{"formula": "Ga7P4As3", "sg": "R3m", "case": "in the In7P4As3 lattice", "xc": "DFT (PBEsol)", "calculated energy band gap [eV]": 0.00}